DFT results

Formula, System, Theory, Remark, Result
free-standing (111) slab of monoclinic (P21/c) HfO₂ with 5 cation layers, 1 O adsorbed as peroxide per 49 Å² cell on each surface, one-shot HSE06 on r2SCAN+rVV10 orbitals and geometries, not checked against measurements; the k-mesh can miss a band edge, average ionization potential of the two surfaces 7.59 eV; EA (average of both surfaces) 2.40 eV; theoretical VBM–CBM gap (counting any surface states) 5.2 eV
a free-standing (112) film of 10 cation layers cut from tetragonal (P42/nmc) Hf0.5Zr0.5O2, "indexed on a 3.6 × 3.6 × 5.2 Å cell, Hf and Zr in alternate planes, bare", r2SCAN+rVV10, not checked against measurements; it may have no barrier to the lower form; only metastable; the k-mesh can miss a band edge, average ionization potential of the two surfaces 6.53 eV; EA (average of both surfaces) 2.42 eV; theoretical VBM–CBM gap (counting any surface states) 4.1 eV
"freestanding (101)-oriented ZrO₂ thin film 8 cation layers thick, cut from the ferroelectric orthorhombic Pca2_1 phase", "polarization along c, H₂O adsorbed on both sides, 5 per side per 37 Å² surface cell", one-shot HSE06 on r2SCAN+rVV10 orbitals and geometries, not checked against measurements; it may have no barrier to the lower form; some molecules are loosely bound and turn easily; sensitive to the arrangement of H; only metastable; the k-mesh can miss a band edge, ionization potential E_vac − E_VBM at the positively polarized surface 4.71 eV; IP on the negative side of the polarization 8.29 eV; electron affinity of the positive polar surface 0.62 eV; electron affinity E_vac − E_C on the side with negative bound polarization charge 4.20 eV; theoretical VBM–CBM gap (counting any surface states) 4.1 eV
a free-standing (001) film of 3 cation layers cut from brookite (Pbca) TiO2, "indexed on a 9.2 × 5.4 × 5.1 Å cell, bare", HSE06 on r2SCAN+rVV10 geometries, not checked against measurements; it may have no barrier to the lower form; only metastable; the k-mesh can miss a band edge, average ionization potential of the two surfaces 7.61 eV; EA (average of both surfaces) 4.16 eV; theoretical VBM–CBM gap (counting any surface states) 3.5 eV